Computed values

crystal & system & theory & remark & interatomic screening function at 0.3 Å separation & interatomic screening function at 0.35 Å separation & interatomic screening function at 0.4 Å separation & interatomic screening function at 0.45 Å separation & interatomic screening function at 0.5 Å separation & interatomic screening function at 0.6 Å separation \\
\hline
an isolated pair of neutral Rb and Zr atoms & lowest electronic state found, the interaction energy over the bare nuclei's repulsion & scalar-relativistic r²SCAN & not checked against measurements & 0.131 & 0.102 & 0.0814 & 0.0670 & 0.0536 & 0.0348 \\